Computed values

Calculations on neutral antisite silicon on the tin sublattice (Si_Sn) in Sn2GeSiO8 (P2/m) (48-atom cell) with HSE06 yield a calculated width of the largest electronic gap close to E_F of 3.210 eV and a calculated E_gap (HOMO-LUMO) of 3.210 eV.

Calculations on selenium-site iodine (I_Se) in Cu2PSe4 (I-42m) (1 in 20) with PBEsol yield an average DOS within approximately ±0.4 eV of the Fermi level of 0.581 states/eV per atom.

With PBEsol+DMFT, we obtain for selenium-site phosphorus (P_Se) (site 2 of 4) in FeSb2Se4 (P-1) (1 in 16) (remark: not the ground state) a largest persistent d-electron local moment in the paramagnet of 2.587 μB and a highest instantaneous on-site magnetic moment of the d electrons of 2.796 μB.

With r2SCAN+SOC, we obtain for the (001) surface of ZrCoSi (Pnma) (10.6 Å film) an average DOS within approximately ±0.2 eV of the Fermi level of 0.811 states/eV per atom.

With r²SCAN, we obtain for Hf2NbAg intermetallic (P4/mmm) a unit-cell parameter a of 3.382 Å, a lattice parameter c of 6.901 Å, a crystal density of 11.73 g cm⁻³, an average nearest-neighbour interatomic distance of 2.929 Å and a minimum atomic pair distance r_min of 2.908 Å.

With PBEsol, we obtain for Cd4Pt4Si3Ge (Pm) an E_f of -0.39 eV atom⁻¹.

Calculations on CeRuAsO (P4/nmm) with PBEsol yield a net magnetization of 0.16 μB per atom.

With r2SCAN+D3(BJ)-ATM, we obtain for a (010)-oriented surface of vanadium silicide (V5Si) (Cmmm) (6.1 Å film) an average DOS within approximately ±0.2 eV of the Fermi level of 1.521 states/eV per atom.